## K2ThS3 (C2/m, No. 12), temperature: 600, carriers: electrons, doping: 19
r²SCAN results
mobility of electrons at 600 K by AMSET along the second-best axis: 2 cm²/(V s)
share of polar phonons in the pure crystal's scattering of electrons at 600 K: 98 %
rate at which polar phonons scatter electrons in the pure crystal at 600 K: 567.7 per ps
mobility with 10¹⁹ electrons per cm³ at 600 K by AMSET: 2 cm²/(V s)
conductivity with 10¹⁹ electrons per cm³ at 600 K by AMSET: 4 S/cm
peak power factor with electrons at 600 K by AMSET along the best axis: 3.5 μW/(cm K²)